ordered In0.25Al0.75P in P-43m, interstitial chlorine atom, ordered alloy
functional: DFT (r2SCAN)
remark: the guest may have taken a host atom's site
distance from the Cl atom to its nearest neighbour, Al (charge +3): 2.34 Å